crystal  space group  case  method  remark  result
hexafluoroacetylacetone (enol) adsorbed on Ge(100)-(2×1), with one H on each dimer atom  -  molecularly adsorbed at 0.78 per nm²  r²SCAN+rVV10  -  Bader net charge on the adsorbed molecule or its fragments -0.08 e; adsorption-induced vacuum level shift -0.17 eV
monoclinic HfO2(001) between TaN(001) electrodes  -  Ta atom (bonded to 1 O at 2.14 Å, 5 N at 2.20 to 2.40 Å and 2 Ta at 2.74 to 2.76 Å; in the electrode's outer plane) in a stack  r²SCAN  one small model of the interface; the stack has a lower, rebuilt form  Bader charge on Ta in the ground state 1.97 e
amorphous In-Ga-Zn oxide (In:Ga:Zn = 4:1:1)  -  O atom (bonded to 1 In, 1 Ga and 2 Zn at 1.81 to 2.17 Å), defect-free, quenched sample 2  r²SCAN  such values missed their lab check; a learned potential made the glass  C_Q (e²qQ/h) of ¹⁷O 3.13 MHz; EFG asymmetry parameter η 0.77
gas-phase reaction ZnMe(NEt2) → ZnMe(NHEt) + C2H4  -  -  CCSD(T)//PBE0-D3(BJ)  not checked against measurements  Δ‡H at 298 K (one step) 265.2 kJ mol⁻¹
clean (100)-oriented TiN surface  -  full inhibitor layer of hexafluoroacetylacetone (enol) (bound by Hhfac → C5HO2F6* + ½ H2), lateral cell area 1.78 nm², 2.8 molecules per square nanometre  RPBE//r²SCAN+rVV10  r2SCAN+rVV10 missed its lab check on layers' densities and losses; its electronic state is in doubt; the full layer is bonded otherwise than a lone molecule  average reaction energy per molecule -0.56 eV; reaction energy of re-inserting the least stable molecule into the layer 1.14 eV
hexagonal La<sub>2</sub>O<sub>3</sub>  P-3m1  silicon–hydrogen complex (Si<sub>La</sub>–H<sub>i</sub>), lowest-energy configuration for each charge state  r²SCAN  not checked against measurements  lowest of the three principal elastic dipole components, charge +2, Fermi level pinned to the VBM (positive = lattice dilation) -11.0 eV; intermediate principal double-force moment of the defect (elastic dipole, positive = expansive), charge +2, Fermi level at the top of the valence band -7.9 eV; largest principal value of the elastic dipole tensor in charge state +2 with the Fermi level at the VBM (positive for lattice expansion) 7.8 eV
monoclinic Ga<sub>2</sub>O<sub>3</sub>  -  lithium–lithium complex (Li<sub>Ga</sub>–Li<sub>Ga</sub>), lowest-energy configuration for each charge state  HSE06  the pair may not be bound; not checked against measurements  Ω<sub>rel</sub> for q = -3 with E<sub>F</sub> at the valence-band maximum 5.8 Å³; V<sub>rel</sub> (q = -3, E<sub>F</sub> = CBM) -16.5 Å³
F diffusion into the Al(111) surface  -  fluorine coverage 2.0 nm⁻², from the most favorable site on the surface to the most favorable one at most 2.15 Å beneath it  BEEF-vdW on rescaled rev-vdW-DF2 geometries  not checked against measurements; has an imaginary mode, so a lower structure may lie near  overall barrier height excluding zero-point energy 2.05 eV
reaction Mo(cyclo[CCHCHCHCHCH])(C6H6)* → Mo(C6H6)* + cyclo[CCHCHCHCHCH]* on Si-terminated tetragonal MoSi2(112)  -  -  harmonic transition-state theory on r²SCAN+rVV10//rev-vdW-DF2  the same calculation in rev-vdW-DF2 missed its lab check on barriers; the path may rise further; only an estimate, as no saddle converged  200 °C forward rate constant, log10(k/s⁻¹) 4.5; 300 °C forward rate constant, log10(k/s⁻¹) 5.9; 400 °C forward rate constant, log10(k/s⁻¹) 6.9; log10 of the site-normalized backward rate constant in s⁻¹ at unit coverages, 300 °C -7.6
gas-phase dissociative ionization e⁻ + Ge(OH)(OiPr) → Ge(OH)⁺ + OiPr + 2 e⁻  -  -  ωB97M-V//ωB97X-D3(BJ)  not checked against measurements  thermochemical threshold at 0 K 10.80 eV
underdense amorphous InGaZnO<sub>4</sub> of density 5.24 g/cm³  -  O atom (neighbours Ga at 1.86 Å (which has 3 O), Zn at 1.87 Å (4 O), In at 2.06 Å (6 O); 2.84 Å from the defect) at an O vacancy (charge 0; the missing O was bonded to 1 In, 1 Ga and 1 Zn; nearest metals Ga at 1.4 Å, Zn at 1.8 Å, In at 2.2 Å, Zn at 3.0 Å and In at 3.5 Å), convolved with a 1 eV broadening function, energies calibrated on the observed peak of ZnO  LAK with a full core hole on r²SCAN geometries  not checked against measurements; a learned potential made the glass  O K-edge σ<sub>abs</sub> at peak 1 of 2 1.07 Mb; O K-edge XAS peak cross-section (peak 2 of 2) 0.79 Mb
pre-reactive complex for the protonolysis reaction SiCl<sub>4</sub> + N<sub>2</sub>H<sub>4</sub> → SiCl<sub>3</sub>NHNH<sub>2</sub> + HCl in the gas phase  -  S = 0  PW6B95-D3(BJ)//ωB97X-D3(BJ)  not checked against measurements  enthalpy at 298 K with respect to the infinitely separated reactants -25.1 kJ mol⁻¹